With MACE-MPA-0 (machine-learned potential), we obtain for CdCu₅O₆ (Cm) a wavenumber of the lowest-lying optical phonon at the Brillouin zone centre (negative if imaginary) of 34.64 cm^-1.